DFT results

Compound & Symmetry & Case & Functional & Remark & Result \\
\hline
H-terminated Si(110) (one H per surface Si atom) & - & band of the antisymmetric C-H stretch of CH3 bonded to Si (6 modes per cell) at the reacting site after the step Si-H* + SiMe3(NMe2) → Si-SiMe3* + HNMe2, lateral cell size 1.3 nm² & rev-vdW-DF2 & the product may have lower forms & harmonic freq. (intensity-weighted avg.) 3007 cm⁻¹ \\
SiO2(101) (α-cristobalite, 4.9 single silanols/nm²) & - & band of the rock of CH3 bonded to N (the 2nd highest in wavenumber of 3 such; 2 modes per cell) at the reacting site before the step O-Hf(C5H5)(NMe2)2* → O-HfH(C5H5)(NMe2)* + MeN=CH2 (earlier: HfCp(NMe2)3 binds at O-H and loses NMe2 as HNMe2), lateral cell size 1.6 nm² & r2SCAN+rVV10 & such values missed their lab check in r2SCAN+rVV10 & harmonic freq. (intensity-weighted avg.) 1159 cm⁻¹; harmonic wavenumber with deuterium substituted for hydrogen 935 cm⁻¹ \\
bare (0001)-oriented β-Si3N4 surface & - & gain peak (mostly the antisymmetric deformation of CH3 bonded to N) in the infrared difference spectrum (after less before, reacting groups only, field normal to the surface, 20 cm-1 line width) of the step Hf(NEtMe)4 → Hf(NEtMe)3* + NEtMe*, lateral cell size 1.5 nm² & r2SCAN+rVV10 & such values missed their lab check in r2SCAN+rVV10; the product may have lower forms & harm. freq. 1508 cm⁻¹ \\
monoclinic HfO2 & P2_1/c & H_i-S_O pair, charge -1, at a 3-fold site of O, C1 symmetry, local vibrational mode: the 2nd highest of 3 & PBEsol at r2SCAN's lattice & - & harm. freq. 1175 cm⁻¹ \\